First-principles data

A neutral Ga vacancy (site 7 of 7) in Ga7P3AsSb3 [Cm] (42-atom cell, from the pure elements) was studied in r2SCAN, where its formation energy equals 2.68 eV. Within r2SCAN+rVV10, Cu3CaS3 [R-3] is found to have a density of states within about 0.4 eV of the Fermi level of 0.634 states/eV per atom. Within r2SCAN+SOC, Ga2AuPt [P-3m1] is found to have a density of states within about 0.4 eV of the Fermi level of 0.358 states/eV per atom. SnAg2BaS3Se [P1] was studied in r2SCAN, where its lattice constant a equals 6.463 Å, its lattice constant b equals 6.507 Å and its lattice constant c equals 6.544 Å.